## TaW5 (space group Cmmm)
r²SCAN results
formation energy per atom: -0.1 eV/atom

## monoclinic Ba2BiV3O11 (space group P21/c)
r²SCAN results
formation energy per atom: -2.7 eV/atom

## ZrCo4As2 (space group P42/mnm)
r²SCAN results
formation energy per atom: -0.4 eV/atom

## rhombohedral LaMgAg2 (space group R-3m)
r²SCAN results
formation energy per atom: -0.3 eV/atom

## rhombohedral SrCeP2 (space group R-3m)
r²SCAN+rVV10 results
formation energy per atom: -1.5 eV/atom

## trigonal Fr3AmSb2O6 (space group P-3m1)
r²SCAN results
formation energy per atom: -1.9 eV/atom

## monoclinic Na3PuO4(O2) (space group P21/c)
r²SCAN results
formation energy per atom: -2.0 eV/atom

## monoclinic CaCuZn11 (space group C2/m)
r²SCAN results
formation energy per atom: -0.2 eV/atom

## monoclinic TlGdSiS4 (space group P21)
r²SCAN+rVV10 results
formation energy per atom: -1.4 eV/atom

## monoclinic Ca2Co3Ga9 (space group C2/c)
r²SCAN results
formation energy per atom: -0.3 eV/atom

## triclinic C18H12O14Y2 (space group P-1)
r²SCAN+rVV10 results
formation energy per atom: -1.0 eV/atom

## orthorhombic Ca6Pt2Ag (space group Immm)
r²SCAN results
formation energy per atom: -0.6 eV/atom

## tetragonal LaRhCuGa2 (space group I-4m2)
r²SCAN results
formation energy per atom: -0.6 eV/atom

## Ce2AcCuN4 (space group Cmcm)
r²SCAN results
formation energy per atom: -1.3 eV/atom

## Rb2(PF6)Cl (space group C2/m)
r²SCAN results
formation energy per atom: -2.8 eV/atom

## hexagonal CaNi2Ge (space group P63/mmc)
r²SCAN results
formation energy per atom: -0.4 eV/atom